Simulation summary

| formula | symmetry | method | electron density-of-states effective mass [m₀] | effective density of states in the conduction band at 300 K [cm⁻³] | splitting between the lowest and second-lowest conduction bands [eV] | hole effective mass [m₀] | hole density-of-states effective mass [m₀] | hole effective density of states (Nv) at 300 K [cm⁻³] |
|---|---|---|---|---|---|---|---|---|
| LiScHfS4 | Imma | r²SCAN | 0.53 | 9.7e+18 | 0.05 | 0.97 | 1.4 | 4.3e+19 |
| Cu2SnCl6 | R3, no. 146 | r2SCAN+rVV10 | 0.57 | 1.1e+19 | 2.90 | 4.1 | 8.5 | 6.2e+20 |